Relaxed structures from a DFT study of the Al vacancy at the As core of the 30° Shockley partial in AlAs (F-43m)

They can include metastable forms and reference structures, such as a clean host or a free molecule. Learned potentials proposed many of the starting structures, and made any amorphous part.

The defect in the dipole's cell (Al287As288, charge -3), relaxed in r2SCAN:
575
Lattice="21.4726 -19.6914 0.9582 20.3661 19.6914 -0.876 0 0 16.0645" pbc="T T T"
As 12.521 9.44 -0.381
Al 14.857 10.239 -0.252
Al 28.768 10.236 -0.307
As 17.204 6.13 -0.205
As 24.18 6.132 -0.173
Al 19.527 6.947 -0.171
Al 26.491 6.949 -0.227
As 19.524 9.412 -0.18
As 26.464 9.401 -0.227
Al 21.847 10.236 -0.172
As 14.888 12.705 -0.223
Al 17.23 3.661 -0.137
Al 24.239 3.675 -0.119
As 21.872 12.698 -0.126
Al 17.223 13.515 -0.143
Al 24.196 13.53 -0.149
As 24.26 15.99 -0.052
As 17.288 15.975 -0.049
Al 19.625 16.808 -0.019
As 12.727 -0.574 0.089
Al 15.024 0.405 0.143
Al 12.994 -3.015 0.197
Al 26.897 -2.86 0.22
As 10.782 -4.001 0.339
As 29.344 -6.941 0.383
Al 10.753 -6.378 0.407
As 31.692 -3.587 0.372
Al 31.674 -6.074 0.474
As 8.402 -7.024 0.606
Al 6.226 -2.854 0.796
Al 34.051 -2.815 0.833
As 41.266 -0.421 1.094
Al 4.164 0.401 1.118
Al 38.976 0.415 1.146
As 6.498 -0.426 1.228
As 34.211 -0.371 1.236
As 4.287 2.871 1.258
As 10.538 -0.451 1.424
Al 6.667 3.606 1.362
As 6.692 6.099 1.421
Al 34.545 3.747 1.481
As 34.587 6.194 1.511
As 11.412 2.736 1.585
As 32.234 3.02 1.638
Al 9.028 6.939 1.553
Al 11.352 10.275 1.607
As 13.71 6.159 1.701
Al 29.952 7.004 1.659
As 29.943 9.443 1.676
Al 13.628 3.68 1.771
Al 27.711 3.683 1.83
As 20.708 6.14 1.842
As 27.658 6.141 1.774
Al 16.027 6.961 1.788
Al 23.024 6.962 1.835
As 16.033 9.427 1.767
As 23.014 9.424 1.83
Al 18.358 10.236 1.825
Al 25.333 10.257 1.791
As 25.366 12.72 1.834
As 30.07 -0.424 1.919
As 18.441 2.863 1.884
As 25.407 2.859 1.894
Al 20.753 3.678 1.898
As 18.381 12.697 1.866
Al 20.706 13.517 1.887
As 23.232 -0.421 2.032
Al 18.577 0.407 2.024
Al 25.538 0.402 2.001
As 20.756 15.975 1.979
Al 23.083 16.811 1.963
As 16.295 -0.428 2.075
As 18.766 -16.813 2.22
Al 21.089 -15.987 2.191
Al 21.134 -6.147 2.242
As 14.14 -3.743 2.248
As 21.069 -3.69 2.168
Al 16.413 -2.884 2.167
Al 23.383 -2.876 2.176
As 21.152 -13.525 2.257
Al 16.531 -12.693 2.307
Al 23.482 -12.709 2.273
As 16.535 -10.241 2.32
As 23.498 -10.245 2.288
Al 18.846 -9.419 2.28
Al 25.832 -9.441 2.342
As 18.82 -6.964 2.252
As 25.814 -6.975 2.3
Al 14.195 -6.18 2.308
As 28.092 -3.683 2.27
Al 9.842 -2.849 2.27
Al 30.417 -2.825 2.308
Al 32.207 0.668 2.307
Al 11.911 -9.489 2.435
As 11.912 -7.067 2.429
Al 28.141 -6.144 2.368
As 30.501 -10.264 2.468
As 32.844 -6.932 2.514
Al 7.323 -6.11 2.641
Al 35.19 -6.152 2.732
As 7.446 -3.643 2.723
As 35.245 -3.69 2.824
Al 37.603 -2.883 2.924
As 2.828 -0.417 3.004
Al 0.551 0.425 3.044
As 37.815 -0.428 3.133
Al 35.515 0.374 3.228
As 7.891 2.77 3.384
As 35.666 2.855 3.45
Al 7.683 0.298 3.544
Al 10.284 3.58 3.524
Al 33.435 6.995 3.542
As 10.19 6.087 3.585
As 12.519 9.435 3.639
Al 31.139 3.825 3.679
As 31.102 6.256 3.666
Al 12.509 6.951 3.68
Al 28.787 10.256 3.7
As 12.747 -0.481 3.832
As 14.913 2.842 3.788
As 28.88 2.863 3.827
As 17.208 6.131 3.806
As 24.188 6.14 3.841
Al 19.527 6.946 3.844
Al 26.499 6.966 3.785
As 19.522 9.409 3.833
As 26.478 9.42 3.787
Al 14.852 10.241 3.763
Al 21.842 10.23 3.842
As 14.878 12.71 3.795
Al 24.18 13.515 3.849
As 21.932 2.86 3.916
Al 17.223 3.661 3.867
Al 24.239 3.681 3.894
As 21.859 12.688 3.882
Al 17.214 13.516 3.876
As 24.222 15.965 3.932
As 19.759 -0.415 4.043
As 26.675 -0.417 4.043
Al 14.992 0.361 4.01
Al 22.058 0.402 4.029
Al 28.979 0.385 3.963
As 17.268 15.977 3.976
Al 19.604 16.81 4
As 22.235 -16.805 4.194
Al 17.604 -15.995 4.24
Al 24.581 -15.988 4.215
As 17.591 -3.693 4.188
As 24.569 -3.696 4.209
Al 19.89 -2.87 4.164
Al 26.889 -2.865 4.245
As 17.674 -13.531 4.302
As 24.643 -13.523 4.282
Al 19.991 -12.706 4.27
As 20.005 -10.244 4.287
Al 15.378 -9.43 4.34
Al 22.327 -9.427 4.29
As 15.356 -6.984 4.317
As 22.306 -6.966 4.261
Al 24.631 -6.155 4.291
Al 17.655 -6.145 4.261
Al 13.016 -2.836 4.266
Al 26.995 -12.743 4.364
As 13.073 -10.259 4.436
As 27.009 -10.262 4.362
As 29.346 -6.941 4.4
Al 10.746 -6.201 4.418
As 10.762 -3.777 4.353
As 31.705 -3.58 4.385
Al 29.34 -9.424 4.455
Al 31.677 -6.072 4.489
As 8.429 -6.994 4.618
Al 6.17 -2.865 4.753
Al 34.086 -2.847 4.838
Al 32.274 0.667 4.897
As 41.217 -0.416 5.121
Al 3.89 0.447 5.057
As 6.091 -0.445 5.192
Al 38.923 0.411 5.182
As 34.415 -0.439 5.273
As 4.262 2.889 5.262
Al 6.671 3.606 5.368
As 6.68 6.098 5.422
Al 34.568 3.751 5.482
As 34.598 6.196 5.529
As 9.36 -0.494 5.59
As 11.432 2.797 5.648
Al 9.021 6.923 5.56
Al 11.349 10.271 5.623
As 32.276 2.999 5.659
As 13.701 6.133 5.713
Al 29.95 7.026 5.691
As 29.942 9.466 5.699
Al 11.665 0.317 5.832
Al 13.736 3.654 5.774
Al 27.705 3.693 5.819
As 27.657 6.153 5.786
Al 16.025 6.947 5.797
As 16.026 9.415 5.78
As 23.002 9.41 5.845
Al 18.353 10.227 5.838
Al 25.318 10.234 5.806
As 25.319 12.685 5.844
As 18.44 2.864 5.891
As 25.402 2.865 5.906
Al 20.754 3.675 5.913
As 20.706 6.135 5.858
Al 23.021 6.953 5.85
As 18.376 12.689 5.878
Al 20.702 13.512 5.898
As 16.269 -0.412 6.026
As 30.262 -0.359 5.963
Al 18.562 0.406 6.028
Al 25.51 0.407 6.031
As 20.753 15.971 5.987
Al 23.077 16.812 5.963
As 23.214 -0.421 6.059
As 18.748 -16.816 6.236
Al 21.071 -15.984 6.207
As 21.066 -3.689 6.189
Al 16.422 -2.861 6.189
Al 23.379 -2.875 6.196
As 21.147 -13.521 6.272
Al 16.539 -12.689 6.324
Al 23.477 -12.704 6.287
As 16.539 -10.237 6.342
As 23.499 -10.239 6.303
Al 18.849 -9.417 6.3
As 18.822 -6.962 6.274
As 25.823 -6.964 6.314
Al 14.191 -6.163 6.326
Al 21.134 -6.145 6.262
As 14.153 -3.725 6.26
As 28.118 -3.661 6.284
Al 9.53 -2.869 6.282
Al 30.448 -2.789 6.322
Al 11.9 -9.438 6.445
Al 25.833 -9.433 6.352
As 11.892 -7.001 6.426
Al 28.151 -6.128 6.382
As 30.5 -10.276 6.485
As 32.84 -6.936 6.533
Al 7.266 -6.173 6.642
As 7.267 -3.737 6.724
Al 35.185 -6.154 6.76
As 35.232 -3.691 6.867
Al 37.587 -2.877 6.954
As 2.765 -0.417 7.04
Al 7.592 0.298 7.134
Al 0.509 0.426 7.076
As 37.77 -0.418 7.196
Al 35.47 0.431 7.316
As 7.833 2.779 7.398
As 35.666 2.889 7.477
Al 10.206 3.568 7.608
As 10.187 6.072 7.597
Al 33.43 7.003 7.552
Al 31.117 3.762 7.671
As 31.112 6.212 7.671
Al 12.51 6.937 7.698
As 12.517 9.423 7.654
Al 28.78 10.27 7.718
As 14.941 2.859 7.826
As 28.846 2.889 7.833
As 17.21 6.138 7.822
Al 26.498 6.961 7.804
As 19.519 9.411 7.85
As 26.476 9.417 7.804
Al 14.852 10.23 7.778
As 14.883 12.697 7.81
Al 29.011 0.439 7.916
As 21.932 2.859 7.934
Al 17.254 3.673 7.884
Al 24.242 3.681 7.912
As 24.186 6.138 7.859
Al 19.531 6.95 7.859
Al 21.84 10.231 7.857
As 21.852 12.689 7.898
Al 17.218 13.51 7.89
Al 24.171 13.517 7.866
As 12.78 -0.425 7.983
As 26.707 -0.405 8.034
Al 15.072 0.395 8.005
As 17.282 15.97 7.986
As 24.202 15.972 7.95
Al 19.618 16.805 8.017
As 19.737 -0.413 8.061
Al 22.041 0.401 8.053
As 22.221 -16.804 8.206
Al 24.566 -15.98 8.223
As 17.587 -3.686 8.209
As 24.576 -3.688 8.223
Al 12.949 -2.868 8.22
Al 19.888 -2.867 8.185
Al 17.612 -15.99 8.264
As 17.68 -13.529 8.319
As 24.635 -13.517 8.298
Al 19.995 -12.703 8.29
As 20.011 -10.242 8.305
Al 22.332 -9.424 8.307
As 15.347 -6.975 8.335
As 22.312 -6.963 8.278
Al 17.65 -6.141 8.279
Al 24.635 -6.149 8.305
As 10.665 -3.709 8.332
Al 26.898 -2.856 8.253
Al 26.986 -12.736 8.367
As 27.005 -10.258 8.372
As 13.059 -10.239 8.443
Al 15.372 -9.424 8.357
As 29.344 -6.945 8.415
Al 10.717 -6.147 8.417
As 31.694 -3.589 8.406
Al 29.338 -9.427 8.467
Al 31.674 -6.076 8.508
As 8.413 -6.984 8.629
Al 6.147 -2.866 8.776
Al 34.054 -2.817 8.87
As 6.202 -0.418 9.041
Al 3.955 0.432 9.036
As 41.243 -0.424 9.169
Al 38.96 0.411 9.202
As 34.221 -0.374 9.278
As 4.25 2.887 9.268
Al 6.635 3.646 9.365
As 6.669 6.127 9.431
Al 34.548 3.743 9.513
As 34.593 6.19 9.538
Al 9.017 6.924 9.574
Al 11.352 10.267 9.639
As 11.427 2.819 9.69
As 32.237 3.019 9.671
As 13.703 6.138 9.736
Al 29.954 7.021 9.689
As 29.941 9.464 9.705
As 9.418 -0.52 9.817
Al 13.739 3.666 9.805
As 27.661 6.15 9.805
Al 16.03 6.95 9.818
As 16.026 9.417 9.8
Al 25.314 10.233 9.821
As 18.439 2.862 9.916
As 25.407 2.863 9.927
Al 20.753 3.673 9.931
Al 27.712 3.689 9.862
As 20.702 6.134 9.875
Al 23.018 6.952 9.867
As 22.998 9.409 9.861
Al 18.354 10.231 9.857
As 18.379 12.693 9.899
As 25.313 12.685 9.859
Al 20.706 13.516 9.919
As 30.074 -0.422 9.95
Al 11.62 0.361 10
Al 25.532 0.406 10.038
As 20.764 15.976 10.013
Al 23.092 16.817 9.993
As 16.238 -0.408 10.066
As 23.223 -0.418 10.073
Al 18.545 0.403 10.051
Al 21.078 -15.985 10.227
As 21.072 -3.687 10.204
Al 16.395 -2.861 10.197
Al 23.385 -2.873 10.212
As 18.758 -16.816 10.255
As 21.15 -13.523 10.292
Al 16.537 -12.697 10.34
Al 23.477 -12.705 10.309
As 16.542 -10.245 10.35
As 23.497 -10.242 10.321
Al 18.852 -9.419 10.315
As 18.824 -6.961 10.287
As 25.815 -6.971 10.329
Al 14.168 -6.142 10.332
Al 21.137 -6.145 10.278
As 14.099 -3.69 10.251
As 28.093 -3.68 10.301
Al 30.417 -2.824 10.34
Al 32.211 0.668 10.34
Al 25.829 -9.436 10.366
As 11.861 -6.96 10.434
Al 28.14 -6.14 10.396
Al 9.537 -2.853 10.371
As 30.502 -10.276 10.496
Al 11.889 -9.412 10.453
As 32.846 -6.939 10.547
Al 7.257 -6.174 10.658
As 7.269 -3.739 10.737
Al 35.192 -6.156 10.768
As 35.251 -3.693 10.861
Al 37.61 -2.886 10.965
Al 7.544 0.377 11.02
As 2.869 -0.412 11.071
Al 0.579 0.417 11.109
As 37.823 -0.432 11.195
Al 35.522 0.371 11.275
As 7.808 2.832 11.389
As 35.67 2.853 11.484
Al 10.186 3.589 11.641
As 10.181 6.088 11.616
Al 33.433 7.001 11.555
Al 31.139 3.828 11.709
As 31.101 6.26 11.693
Al 12.51 6.939 11.724
As 12.519 9.425 11.672
Al 28.783 10.257 11.734
As 17.207 6.136 11.842
Al 26.496 6.964 11.818
As 26.473 9.418 11.818
Al 14.854 10.237 11.799
As 14.884 12.707 11.83
As 14.931 2.859 11.855
As 28.88 2.864 11.858
Al 17.25 3.672 11.908
Al 24.235 3.676 11.928
As 24.184 6.136 11.874
Al 19.529 6.948 11.877
As 19.521 9.411 11.867
Al 21.842 10.233 11.875
As 21.861 12.693 11.916
Al 17.222 13.516 11.912
Al 24.182 13.521 11.888
Al 28.98 0.386 11.993
As 21.926 2.856 11.951
As 17.288 15.978 12.015
As 24.233 15.98 11.976
Al 19.631 16.811 12.044
As 12.766 -0.431 12.082
As 19.714 -0.412 12.086
As 26.675 -0.417 12.074
Al 15.061 0.401 12.076
Al 22.03 0.398 12.066
As 22.234 -16.808 12.225
Al 24.575 -15.988 12.242
As 17.58 -3.683 12.21
As 24.571 -3.698 12.241
Al 19.883 -2.867 12.193
Al 17.609 -15.999 12.278
As 17.679 -13.535 12.336
As 24.639 -13.522 12.317
Al 19.995 -12.709 12.308
As 20.01 -10.247 12.322
Al 22.331 -9.429 12.327
As 15.349 -6.981 12.321
As 22.31 -6.968 12.295
Al 24.634 -6.158 12.324
Al 17.649 -6.14 12.287
Al 12.943 -2.881 12.267
Al 26.89 -2.865 12.277
Al 26.983 -12.723 12.386
As 13.068 -10.251 12.427
As 27.005 -10.248 12.388
Al 15.377 -9.429 12.358
As 29.346 -6.934 12.426
As 10.649 -3.695 12.415
As 31.706 -3.579 12.415
Al 29.337 -9.414 12.476
Al 10.706 -6.151 12.463
Al 31.678 -6.07 12.519
As 8.406 -6.991 12.646
Al 6.193 -2.879 12.8
Al 34.087 -2.847 12.87
Al 32.272 0.669 12.929
As 6.402 -0.424 13.068
Al 4.104 0.415 13.073
As 41.271 -0.418 13.195
Al 38.962 0.409 13.236
As 34.409 -0.439 13.31
As 4.276 2.881 13.285
Al 6.641 3.671 13.388
As 6.673 6.146 13.446
Al 34.568 3.753 13.509
As 34.596 6.198 13.547
Al 9.011 6.963 13.585
As 11.378 2.81 13.725
As 32.276 3 13.689
Al 29.946 7.018 13.721
As 29.937 9.456 13.73
Al 11.352 10.279 13.653
Al 13.71 3.642 13.835
As 13.692 6.123 13.759
As 27.653 6.147 13.818
Al 16.021 6.942 13.839
As 16.027 9.412 13.816
Al 25.312 10.225 13.84
As 18.431 2.856 13.938
As 25.399 2.86 13.938
Al 27.702 3.689 13.851
As 20.7 6.129 13.892
Al 23.016 6.947 13.883
As 22.996 9.405 13.878
Al 18.357 10.229 13.874
As 18.39 12.693 13.914
As 25.311 12.677 13.883
Al 20.719 13.521 13.938
As 30.262 -0.359 13.993
Al 20.748 3.667 13.951
As 20.793 15.983 14.032
Al 23.131 16.824 14.022
As 16.188 -0.412 14.145
As 23.208 -0.425 14.084
Al 11.625 0.365 14.109
Al 18.517 0.398 14.089
Al 25.506 0.403 14.06
Al 21.088 -15.993 14.246
As 14.147 -3.749 14.237
As 21.063 -3.691 14.215
Al 16.413 -2.869 14.216
Al 23.377 -2.879 14.226
As 18.761 -16.817 14.273
As 21.154 -13.529 14.311
Al 23.485 -12.712 14.33
As 23.502 -10.246 14.34
Al 18.848 -9.419 14.328
As 18.819 -6.964 14.297
As 25.824 -6.968 14.349
Al 14.188 -6.194 14.337
Al 21.133 -6.147 14.291
As 28.118 -3.663 14.315
Al 16.538 -12.69 14.351
As 16.537 -10.238 14.363
Al 11.904 -9.479 14.448
Al 25.836 -9.438 14.391
As 11.895 -7.052 14.411
Al 28.152 -6.129 14.413
Al 30.447 -2.789 14.352
As 30.498 -10.248 14.504
Al 9.584 -3.039 14.546
As 32.843 -6.929 14.562
Al 7.258 -6.198 14.686
Al 35.189 -6.15 14.791
As 7.262 -3.762 14.784
As 35.236 -3.688 14.897
Al 37.592 -2.875 14.985
As 9.635 -0.655 15.111
As 2.98 -0.408 15.105
Al 0.657 0.411 15.12
As 37.768 -0.416 15.223
Al 7.474 0.412 15.193
Al 35.469 0.438 15.346
As 7.833 2.859 15.398
As 35.666 2.896 15.508
As 10.172 6.141 15.608
Al 33.431 6.986 15.576
Al 10.233 3.658 15.731
Al 31.115 3.757 15.702
As 31.11 6.205 15.701
Al 12.506 6.957 15.743
Al 29.01 0.435 15.946
As 14.905 2.853 15.891
As 28.844 2.885 15.865
As 21.931 2.855 15.968
As 19.74 -0.419 16.089
As 26.707 -0.41 16.061
Al 22.043 0.398 16.079
As 22.254 -16.812 16.243
As 17.586 -3.697 16.229
Al 19.885 -2.873 16.211
Al 17.615 -15.988 16.296
Al 24.598 -16.004 16.266
As 24.651 -13.535 16.338
Al 19.994 -12.704 16.321
As 20.008 -10.242 16.335
Al 22.33 -9.426 16.34
As 22.31 -6.965 16.308
Al 17.649 -6.151 16.303
Al 24.635 -6.154 16.338
As 24.575 -3.693 16.253
As 17.676 -13.525 16.351
Al 26.998 -12.744 16.423
As 27.009 -10.264 16.414
Al 15.371 -9.437 16.38
As 15.348 -6.989 16.352
As 13.061 -10.262 16.459
Al 29.339 -9.422 16.502
